Simulation summary

r2SCANh predicts that Ba1 N2 O1 W1 (#33) has a calculated minimum direct band gap of 1.94 eV, a calculated fundamental gap including spin–orbit effects of 1.92 eV, a crystal density of 8.36 g cm⁻³ and an energy above the convex hull of competing phases of 24 meV/atom.